First-principles data

Calculations on a Zn atom (bonded to 4 O; 3.90 Å from the defect) at interstitial H (charge -1; as H on metal; nearest metals Zn at 1.6 Å, Zn at 1.7 Å, Ga at 3.2 Å, Ga at 3.2 Å and Ga at 3.5 Å) in non-crystalline Ga-Zn oxide of metal composition Ga:Zn = 1:1 with HSE06 on r²SCAN geometries (remark: such values missed their lab check; a learned potential made the glass; usually not the lowest form at this charge; includes a lasting rearrangement of the glass) yield a QCC C_Q for Zn-67 of 25.3 MHz.

With r²SCAN, we obtain for GaP (F-43m) with C on 3.12% of the P sites (7.7×10²⁰ cm⁻³) (periodic array of neutral dopants, at the undoped r2SCAN lattice, no spin-orbit coupling) (remark: not checked against measurements) an ε_v − ε_F for the undoped host with a jellium background at matched hole concentration of 0.215 eV.

With PBEsol, we obtain for a single sodium atom on the (0001) face of ruthenium (remark: the same calculation in r2SCAN+rVV10 missed its lab check on metal adatoms) an E_ads (vs. isolated atom, negative = bound) of -2.523 eV.

With all-electron r²SCAN ΔSCF on r²SCAN+rVV10 geometries, we obtain for an I atom (bonded to Sn; one of 4 alike) of gaseous tin tetraiodide (SnI4) (free molecule) an I 3d5/2 core-level shift (CLS) from the line of I bound to H in gas-phase HI of -1.11 eV.

Calculations on V_O with added F near the a-Al2O3/a-SiO2 interface (2.6 Å deep in a-Al2O3, measured from interface 1) with r²SCAN (remark: one site in one model; a metastable level in HSE06; the glass itself may hold the carrier; includes a wider rearrangement of the stack; the same calculation in HSE06 missed its lab check) yield an E(0/-1) − E_V, with E_V of amorphous Al2O3 of 3.50 eV.

With r²SCAN, we obtain for one extra Al atom in niobium diboride (space group P6/mmm, hexagonal) (on a B site, having kicked out the B atom) a μ(Al) of 0 Bohr magnetons, a relaxation volume of 21.0 Å^3, a d_min(Al-B) of 2.00 Å and a d_min(Al-Nb) of 2.60 Å.

Calculations on NO on alpha-cristobalite SiO2(101) bearing 4.9 surface Si-CH3 groups per nm² (non-dissociative adsorption, θ = 0.61 nm⁻²) with RPBE-D3//r²SCAN+rVV10 (remark: not checked against measurements; at best metastable, as a reacted form is lower in r2SCAN+rVV10) yield an adsorption energy E_ads (negative = exothermic) of -0.15 eV.

With r²SCAN on HSE06 geometries, we obtain for Os on Ga's site in wurtzite GaN (space group P63mc) (charge +3, spin 1, about C3v symmetry, nucleus: Ga with 4 N at 1.94 to 1.96 Å, 4.55 Å from the atom with the most spin, mean of 3 alike) an integrated spin magnetization in the atom's Voronoi volume of 0.001 electrons.

Calculations on reacted NbCl5 (split into Cl3Nb (on Ni and Si), Cl (on Si) and Cl (on Ni and Si)) on pristine NiSi(010) in the Pnma setting with b as the smallest lattice parameter (surface coverage 0.89 nm⁻²) with r²SCAN on r²SCAN+rVV10 geometries (remark: the thin slab distorts; the surface is metastable, as it has a lower form; other products may be lower) yield a Φ (with adsorbate) of 5.22 eV.

With B3LYP-D4/C-PCM, we obtain for the transition state of the first step of aqueous silicon–nitrogen bond cleavage by HF in the silicon nitride model compound SiF3–NHSiF3 (3 further explicit waters, etchant at 1 mol/L, associative path; at this point: Si-F forms and 2 H transfers) a distance between the central Si and the leaving N of 1.690 Å, an imaginary-mode frequency ν_i (magnitude) of 63 cm⁻¹, a d(Si–F) of the forming bond of 2.433 Å and a ∠(forming bond, bond to LG) of 80 degrees.

With RPBE//r²SCAN+rVV10, we obtain for the ligand transfer F* + SiCl(CH3)3 → Cl* + SiF(CH3)3, which hands Cl to a top Hf atom (originally bonded to 6 F) on HfF4 (100) (1.52 nm² surface cell) (remark: r2SCAN+rVV10 missed its lab check on barriers; a more strongly bound state lies off this path) an overall barrier height with desorption, max(E_j − E_i) for state j after state i of 1.06 eV.

With RPBE//rev-vdW-DF2, we obtain for the reaction 19 Mo2N(s) + MoH2Cp2(g) → 10 Mo2C(s) + 19 MoN(s) + 6 H2(g) (remark: this method missed its lab check, putting depositions too far uphill) a reaction energy (electronic) of -4.32 eV, a reaction free energy ΔG(T = 200 °C, p_i = 1 bar for each gas) of -7.15 eV, a reaction free energy ΔG(T = 300 °C, p_i = 1 bar for each gas) of -7.49 eV and a reaction free energy ΔG(T = 400 °C, p_i = 1 bar for each gas) of -7.81 eV.

With r²SCAN on r²SCAN+rVV10 geometries, we obtain for a surface F atom (bonded to 2 Hf; 3.1 Å below the adsorbate-free surface's top heavy atom) beside intact adsorbed TaCl5 on fluorinated monoclinic HfO2(-111), with 18.3 F per nm² (coverage 0.76 per nm²) (remark: the surface is metastable, as it has a lower form; partly dissociated, with a bond stretched by over 18%; a bond of the surface opens) a F Bader charge (ground state) of -0.76 e and a Bader atomic charge q(F) in the core-hole final state, hole charge counted of -0.03 e.

Calculations on a shorted capacitor of tetragonal (P4mm) BaTiO3 (001) on SrO-ended SrRuO3(001) and under Pt(001) (17 cation planes thick, ending in TiO2, cubic perovskite SrRuO3 and fcc Pt strained to fit the film, abrupt single-domain model, polarized away from the top interface, reached by spontaneous reversal from the opposite polarity, planes counted from the interface that the polarization points away from) with r²SCAN+rVV10 (remark: not checked against measurements) yield an out-of-plane polar cation–anion displacement in cation layer 1 of 0.04 Å, an out-of-plane polar cation–anion displacement in cation layer 2 of 0.12 Å, an out-of-plane polar cation–anion displacement in cation layer 3 of 0.13 Å, an out-of-plane polar cation–anion displacement in cation layer 4 of 0.12 Å, an out-of-plane polar cation–anion displacement in cation layer 5 of 0.13 Å and an out-of-plane polar cation–anion displacement in cation layer 6 of 0.11 Å.

Calculations on the reaction Rh(acac)(cod)* → Rh(CH3C(O)CHC(CH2)O)(cod)* + H* on Rh(111) precovered with 7.6 O per nm² (1.57 nm² cell, acac: acetylacetonate, cod: 1,5-cyclooctadiene) with optB88-vdW//rev-vdW-DF2 (remark: the same calculation in rev-vdW-DF2 missed its lab check on clean surfaces' barriers; the layer has a lower arrangement that the search missed; the layer rearranges into a higher form than its reference, and a lower one may exist; the search may have missed a lower arrangement of the layer; any barrier to entering the layer is left out) yield a transition-state level on the energy profile, with the gas-phase reactant as zero of -0.88 eV.

Calculations on the point defect N_O in anatase titanium dioxide (space group I4_1/amd, tetragonal) (total magnetization (μB): 1 for q = +2, 0 for q = +1, metastable minimum for q = +1) with HISS + one-dimensional multiphonon theory with HSE06 coupling (remark: one charge is never the lowest (negative U); it has rearranged away from the named sites; a lower electronic state was found; one vibration describes it poorly; other routes probably dominate; depends on where the coupling is taken; such values missed their lab check badly, and real capture can be far faster) yield an electron capture cross section by direct multiphonon emission at 300 K for the defect in charge state +2 of 6.2e-17 cm².

Calculations on Ca on Ga's site next to interstitial H in β-Ga2O3 (space group C2/m) (charge +1, spin 1/2, on the Ga site with 6 O at a mean 2.00 Å, about C1 symmetry, nucleus: O with 2 Ga at 1.90 to 2.07 Å and 1 Ca at 2.31 Å, with the most spin) with HSE06 yield a spin-up minus spin-down p occupation in the atom's PAW sphere of 0.675 electrons.

Calculations on the etch step Br2(g) → Br (on a further Ge) + Br (on the site's own Ge), with the surface's Ge-Ge and Ge-Ge parted, and Ge-H formed (the first reaction of Br2 near the Ge-Ge chain bond of (*Ge)(*GeH)2GeH) on H-Ge(110) surface with each top Ge atom singly terminated (1.36 nm² surface cell) with r²SCAN+rVV10 (remark: this method missed its lab check on barriers; another bond may react more easily) yield an activation energy E_a with respect to the adsorbed reactant state of 0.80 eV, a transition-state energy relative to the separated reactants of 0.43 eV and a back-reaction barrier of 1.14 eV.

With ωB97X-D3(BJ), we obtain for the gas-phase ligand exchange ZrH2F2 + SiH4 → ZrH3F + SiH3F a ΔS‡(298 K, 1 bar) relative to separated reactants on the singlet surface of -144.3 J/(mol K) and a zero-point vibrational energy contribution to the enthalpy of activation from separated reactants along the singlet path of 9.8 kJ mol⁻¹.

With HISS, we obtain for regular Si–N bond, near-interface, Si3N4 on Al0.25Ga0.75N polar faces (1.1 Å into the amorphous Si3N4 from interface 2, the N face, (000-1), of Al0.25Ga0.75N against Si3N4, total charge 0, reaction: Si-N + HF → Si-F + H-N) (remark: one path at one site in one model; the bonds that change differ from those named; may include a change elsewhere in the stack; not checked against measurements) an energy of the reaction-path starting point relative to the neutral site and HF at infinite separation of -0.33 eV, an E_TS relative to neutral site + HF(g) of 2.74 eV and an energy change from the isolated neutral site and gaseous HF to the final state of -1.12 eV.

Calculations on an O atom (bonded to 1 In, 1 Ga and 1 Zn; to 1 In, 1 Ga and 2 Zn without the defect; 3.64 Å from the defect) at interstitial H (charge -1; as a hydroxyl; nearest metals Zn at 2.6 Å, Zn at 2.7 Å, In at 2.7 Å, Ga at 3.0 Å and Zn at 3.2 Å) in amorphous multicomponent oxide with In, Ga and Zn cations in a mole ratio of 2:1:2 with r²SCAN (remark: not checked against measurements; a learned potential made the glass; it may ionize in a larger cell; metals trap two of the electrons, and in HSE06 such forms are almost never as stable as charge +1; includes a lasting rearrangement of the glass; without the cell's charged background, about 0.2 eV higher per unit of positive charge; with the core hole its sign may differ) yield an initial-state ΔBE(O 1s) vs. the O mean in the defect-free film of 0.01 eV and a change in the atom's initial-state O 1s binding energy on introducing the defect of -0.38 eV.

With r²SCAN on HSE06 geometries, we obtain for the Al_Si–B_Si pair in sinoite (disilicon dinitride oxide) (charge +1, spin 3/2, about C1 symmetry, nucleus: Al with 1 O at 1.67 Å and 3 N at 1.79 to 1.90 Å, part of the defect, 1.89 Å from the atom with the most spin) (remark: the isotropic part lacks core polarization) an a_iso(²⁷Al) of -16.7 MHz and a b(²⁷Al) = (A_∥ − A_iso)/2 of 0.21 MHz.

With rev-vdW-DF2, we obtain for TaF5* on Al-terminated Al3Ta(110) precovered by C2H5* at 5.0 nm⁻² (surface cell area 1.4 nm²) (remark: the layer rearranges into a higher form than its reference, and a lower one may exist) a shortest Ta_ads–Ta_surf distance of 2.79 Å, a shortest interfacial Ta–Al bond, adsorbate Ta to surface Al of 3.04 Å, a shortest interfacial F–Al bond, adsorbate F to surface Al of 1.80 Å and a d_max(Ta-F) within the adsorbate of 2.18 Å.

Calculations on gaseous SeMePh (name: methyl(phenyl)selenium) with ωB97M-V//ωB97X-D3(BJ) yield a Se 4p contribution to the orbital from which the electron is removed in vertical ionisation of 64 %, a C 2p contribution to the orbital from which the electron is removed in vertical ionisation of 33 % and an RMS radius of the orbital vacated by vertical ionization of 2.2 Å.

Calculations on an extra Au atom in amorphous HfSiO4 (charge +1, mean over cells) with r²SCAN (remark: not checked against measurements; a learned potential made the glass; a lower path may be missing) yield an energy barrier to migrate 10 Å from the most stable site of 1.40 eV.

Calculations on Li solute in niobium disilicide (space group P6_222, hexagonal) (element-rich limits at μ_i = μ_i(pure element) or where a vacancy formation energy reaches zero, other compounds neglected) with PBEsol on r²SCAN geometries (remark: the same calculation in r2SCAN missed its lab check) yield an activation energy for Si-vacancy-mediated diffusion at equilibrium under Nb-rich conditions, referenced to the most stable site of 2.54 eV and an activation energy for Si-vacancy-mediated diffusion at equilibrium under Si-rich conditions, referenced to the most stable site of 4.41 eV.

With r²SCAN+rVV10, we obtain for tetragonal P42/nmc HfO2 with Al and Mo substituting 6.25% and 3.12% of the cations, respectively (fully relaxed, single Hf29Al2MoO64 SQS) (remark: not checked against measurements; the tetragonal cell is distorted, and is tetragonal only on average) a short lattice constant of the pseudocubic cell of 5.034 Å, an intermediate pseudo-cubic cell parameter of 5.051 Å and a maximum pseudocubic lattice parameter of 5.225 Å.

Calculations on Si–Ge bond cleavage in Si(GeH3)(OH)2-GeH3 (a cluster model of SiGe) by OH⁻ in aqueous solution (A-type (associative) path, +1 explicit H2O, 1 M etchant) with r²SCAN-D4/SMD//B3LYP-D4 (remark: this method missed its lab check; with so few waters the separated reactants lie too high, so the etchant seems too reactive) yield a Gibbs energy change ΔG for forming the prereaction complex from the separated reactants at 25 °C of -38.3 kJ mol⁻¹, a Gibbs energy change at 25 °C on going from the separated reactants to transition state 1 (Si-O formation accompanied by 2 H transfers) of 16.6 kJ mol⁻¹, a ΔG of the first intermediate (adduct) vs. separated reactants at 25 °C of -32.5 kJ mol⁻¹, a free energy of the second transition state (Si–Ge bond breaking) relative to the isolated reactants at 25 °C of -30.4 kJ mol⁻¹, a Gibbs free energy of the second intermediate (bond cleaved, new group on the central atom) relative to the separated reactants at 25 °C of -75.4 kJ mol⁻¹ and a ΔG(TS3, H transfer) vs. separated reactants at 25 °C of -65.0 kJ mol⁻¹.

With r²SCAN with half a core hole, we obtain for an O atom (neighbours Ga at 1.90 Å (which has 4 O), Ga at 1.90 Å (4 O), Ga at 2.01 Å (5 O), Zn at 2.22 Å (5 O); 2.72 Å from the defect) at an O vacancy (charge +2; the missing O was bonded to 2 Ga and 1 Zn; nearest metals Zn at 2.4 Å, Ga at 2.5 Å, Ga at 2.8 Å, Ga at 2.9 Å and Zn at 3.3 Å) in non-crystalline Ga-Zn oxide of metal composition Ga:Zn = 2:1 (spectrum broadened by 1 eV, photon energies calibrated using the experimental ZnO peak) (remark: such values missed their lab check; a learned potential made the glass) an E_onset (O K-edge, σ = 0.25 Mb) of 532.99 eV, an intensity-weighted mean energy of the O K-edge absorption (528–548 eV) of 539.31 eV, a photon energy of the 1st of 3 absorption maxima at the oxygen K edge of 534.8 eV, a position of the 2nd of 3 oxygen K-edge absorption peaks of 537.2 eV and an O K-edge XANES peak position (peak 3 of 3) of 539.4 eV.

With r²SCAN, we obtain for Fe on Al's site in alpha-Al2O3 (space group R-3c) (charge +1, 2 unpaired electrons) a smallest eigenvalue of the on-site force-constant matrix of Fe of 31.1 eV/Å², an intermediate principal on-site spring constant k_mid of iron of 32.3 eV/Å² and an on-site spring constant k_max of iron in the direction of greatest stiffness of 35.3 eV/Å².

With ωB97M-V//ωB97X-D3(BJ), we obtain for the reactant complex of the gas-phase protolysis WH2Cp2 + CH3CH2OH → WH(CH3CH2O)Cp2 + H2 (S = 0) (remark: not checked against measurements) a ΔH(298 K) relative to separated reactants of -31.4 kJ mol⁻¹.

Calculations on Lu2Ni2In (space group Cmmm, orthorhombic) (a < b setting) with RPBE (remark: not checked against measurements) yield a specific Sharvin conductance, (111) plane of 0.651 ×10¹⁵ S/m² and a mean ballistic G/A, averaged over all planes of 0.551 ×10¹⁵ S/m².